[PBEsol] Pd6InGe (space group I4/mmm), keeping the Au6InGe lattice: density of states within about 0.2 eV of the Fermi level = 0.690 states/eV per atom
[PBEsol] LiZrCoPb (space group F-43m): calculated band gap = 1.0 eV
[GW (G₀W₀@r²SCAN)] InGaAlN3 (space group I212121) (remark: doubtful: a label or description may not fit the structure that was computed): calculated band gap = 2.4 eV
[rev-vdW-DF2] AlTe3 (space group Cmcm): calculated band gap = 0.0 eV
[HSEsol] Zr2W3Ni (space group C2), at 8 gigapascals: volume = 16 Å³/atom
[BEEF-vdW] Ta2Se (space group P4/nmm): density of states within about 0.2 eV of the Fermi level = 0.717 states/eV per atom
[EAM (force field)] Co4Ni3Pd (space group P2/m): volume = 12 Å³/atom
[HSEsol] LuVPO (space group Pmma): calculated band gap = 1.0 eV
[PBEsol] Ba2HfSTe2Se (space group Immm), +1.6% biaxial strain in the (010) plane: energy relative to the unstrained cell = 4.831 meV/atom, mean in-plane stress, positive in tension = 1.602 GPa
[PET-MAD-S 1.6 (machine-learned potential)] Li2RaSiSe4 (space group I-42m), keeping the Li2RaGeSe4 lattice: elastic constant C44 = 17.97 GPa, Poisson's ratio (Hill average) = 0.287, longitudinal speed of sound in a polycrystal = 3.417 km/s, transverse speed of sound in a polycrystal = 1.867 km/s, elastic Debye temperature = 205.5 K
[HISS] ScRhGe (space group P-62m), +0.8% uniaxial strain along [11-20]: volume = 16 Å³/atom
[PET-OMAD-S (machine-learned potential)] TaNbVN3 (space group P3m1): volume = 10 Å³/atom
[SevenNet-0 (machine-learned potential)] Pt4CuAl3 (space group P2/m), keeping the Ag4CuAl3 lattice: shear modulus (Hill average) = 6.60 GPa, Young's modulus (Hill average) = 19.38 GPa, Poisson's ratio (Hill average) = 0.467, longitudinal speed of sound in a polycrystal = 3.010 km/s, transverse speed of sound in a polycrystal = 0.748 km/s, elastic Debye temperature = 100.3 K
[r2SCAN] SrCuSe2 (space group Cmcm), (001) in-plane biaxial strain of -2.4%: lattice constant a = 4.184 Å, lattice constant b = 19.95 Å, lattice constant c = 4.849 Å, density = 5.072 g/cm³, mean distance to the nearest neighbour = 2.487 Å, shortest distance from Cu to its first shell of neighbours = 2.300 Å
[rVV10] C18H12Cl4 (space group P-1) (remark: doubtful: the cell isn't fully relaxed): electron effective mass = 0.59 m_e
[PBEsol] Ba2LaBiO6 (space group C2/m): shear modulus (Hill average) = 43.48 GPa, Young's modulus (Hill average) = 115.8 GPa, Poisson's ratio (Hill average) = 0.331, longitudinal speed of sound in a polycrystal = 4.916 km/s, transverse speed of sound in a polycrystal = 2.471 km/s